Crystal  Symmetry  System  Theory  Remark  Huang Rhys factor (charge -1, from the geometry of charge 0)
h-BN  P63/mmc  Al on B's site, net spin 0 μB at charge 0 and 1 μB at charge -1  HISS  one charge is never the lowest (negative U); one vibration describes it poorly; from an extrapolated curve; such values missed their lab check  46